[optB88-vdW] SiCl3 (space group R-3, #148), -0.8% equibiaxial strain in (0001): energy difference ΔE with respect to the unstrained lattice = 0.398 meV atom⁻¹, avg. in-plane stress (+ = tension) = -0.314 GPa
[PET-OMat-S (machine-learned potential)] Pb4CaBa (space group Pnma, #62), biaxially strained by +4.5% in the (010) plane, cell otherwise fixed: energy difference ΔE with respect to the unstrained lattice = 25.96 meV atom⁻¹, avg. in-plane stress (+ = tension) = 2.302 GPa
[r2SCAN] Ge3SnSe2Te2 (space group P4mm), +1.6% uniaxial strain along [110], other dimensions held: energy difference ΔE with respect to the unstrained lattice = 2.579 meV atom⁻¹, σ (uniaxial, tension positive) = 2.011 GPa
[rigid-ion Morse (force field)] ZnO (zinc oxide) (space group P3m1, #156), uniaxial strain ∥ [11-20]: +2.4%: energy difference ΔE with respect to the unstrained lattice = 2.017 meV atom⁻¹, σ (uniaxial, tension positive) = 2.259 GPa
[PET-OMat-S+D3(BJ) (machine-learned potential)] GaTlSSe (space group P3m1, #156), uniaxial strain ∥ [1-100]: +2.25%: energy difference ΔE with respect to the unstrained lattice = 2.214 meV atom⁻¹, σ (uniaxial, tension positive) = 1.246 GPa
[PBEsol] AlIn3Sc2N6 (space group P3m1, #156), biaxially strained by +3.6% in the (0001) plane, cell otherwise fixed: energy difference ΔE with respect to the unstrained lattice = 41.55 meV atom⁻¹, avg. in-plane stress (+ = tension) = 15.36 GPa
[SevenNet-l3i5 (machine-learned potential)] Zn4HgS2Se3 (space group R3m, #160), -0.8% equibiaxial strain in (10-10): energy difference ΔE with respect to the unstrained lattice = 0.848 meV atom⁻¹, avg. in-plane stress (+ = tension) = -0.723 GPa
[r2SCAN] ZrAl3-type Pd3In (space group I4/mmm), +1.5% uniaxial strain along [001]: energy difference ΔE with respect to the unstrained lattice = 0.777 meV atom⁻¹, σ (uniaxial, tension positive) = 1.107 GPa
[MACE-MPA-0 (machine-learned potential)] NiPdCo (space group Imm2, #44), +0.8% equibiaxial strain in (001): energy difference ΔE with respect to the unstrained lattice = 1.537 meV atom⁻¹, avg. in-plane stress (+ = tension) = 2.417 GPa
[LDA] BaIrPtO6 (space group P312), +1% biaxial strain in the (0001) plane (remark: doubtful): energy difference ΔE with respect to the unstrained lattice = 2.278 meV atom⁻¹, avg. in-plane stress (+ = tension) = 2.484 GPa
[r2SCAN] TcCs2F6 (space group P-3m1, #164), applied [1-100]–[0001] shear of +1.5%: energy difference ΔE with respect to the unstrained lattice = 0.193 meV atom⁻¹, shear component of the stress tensor = 0.212 GPa
[MACE-MPA-0 (machine-learned potential)] Fe4BaO7 (space group P6_3/m, #176), uniaxial strain ∥ [1-100]: +0.75% (remark: not the ground state): energy difference ΔE with respect to the unstrained lattice = 0.296 meV atom⁻¹, σ (uniaxial, tension positive) = 0.910 GPa